We ran hybrid DFT (HSE06) on Ti on Si's site next to interstitial F in 4H-SiC (P63mc) (4H polytype, charge 0, spin 1/2, on the quasi-cubic site of Si, about Cs symmetry, nucleus: C with 4 Si at 1.91 to 1.99 Å and 1 Ti at 2.20 Å, 2.2 Å from the atom with the most spin) (remark: this charge is never the stable one) and found that its smallest-magnitude principal value of the ¹³C hyperfine tensor is 1.23 MHz, its intermediate-magnitude principal value of the ¹³C hyperfine tensor is -10.4 MHz, its ¹³C hyperfine tensor eigenvalue with the largest absolute value is -13.9 MHz and its core spin-polarisation contribution to the ¹³C Fermi contact term is -3.61 MHz.

When Mg on C's site next to interstitial C in C (Fd-3m) (charge -1, spin 1/2, about Cs symmetry, nucleus: C with 4 C at 1.34 to 1.51 Å, part of the defect, 1.34 Å from the atom with the most spin) is calculated with hybrid DFT (HSE06), the smallest-magnitude principal value of the ¹³C hyperfine tensor is -23.5 MHz, the intermediate-magnitude principal value of the ¹³C hyperfine tensor is -25.1 MHz, the ¹³C hyperfine tensor eigenvalue with the largest absolute value is -30.3 MHz and the core spin-polarisation contribution to the ¹³C Fermi contact term is 2.73 MHz.